Calculated properties

Compound & Symmetry & System & Theory & Result \\
\hline
orthorhombic In5P3Sb2 & #44 & (001)-plane biaxial strain: +3% & HSE06 hybrid DFT & calculated band gap Eg 0.30 eV \\
triclinic Cd3MgS3Se2Zn & #1 & P1 ordering, 47% unlike pairs & SevenNet-0 (machine-learned potential) & vt (polycrystal) 1.892 km/s; θD^el 215.0 K \\